Computed values

Task: estimate the G0W0@HSE06 result for stannite-type ZnCu$_{2}$SiTe$_{4}$ (start: HSE06).
Answer: E$_{g}$^dir − E$_{g}$ (HSE06+G0W0) 0.08 eV

Task: estimate the r²SCAN+rVV10 result for Sc7Ru2Te2 (Imm2).
Answer: formation energy from the elements -0.75 eV per atom